{"compound": "Si3N4", "space_group": "P63/m, #176", "system": "interstitial Sn diffusion, β-phase, q=0", "method": "DFT (r2SCAN)", "migration energy along [0 0 1] [eV]": 0.10}
{"compound": "SrTiO3 (strontium titanium oxide)", "system": "interstitial Na diffusion, tetragonal, q=+1", "method": "RPA+ on HSE06's orbitals", "remark": "this method missed its lab check", "ΔEm for three-dimensional migration [eV]": 0.99}
{"compound": "ZnO (zinc oxide)", "system": "interstitial Si diffusion, q=+4", "method": "DFT (r2SCAN)", "(0 0 1) in-plane migration barrier [eV]": 2.39, "three-dimensional diffusion barrier (upper limit) [eV]": 2.44}
{"compound": "ZnTe (zinc telluride)", "system": "interstitial O diffusion, q=-2", "method": "DFT (r2SCAN)", "ΔEm for 3D migration [eV]": 1.91}